Computed values

Cu2Zn3HgB2Se8 (space group C2) by BEEF-vdW (remark: doubtful: it includes the strain energy of another functional's geometry) → mixing enthalpy with respect to I-4 CuHg₂BSe₄ and I-4 CuZn₂BSe₄ 0.811 meV atom⁻¹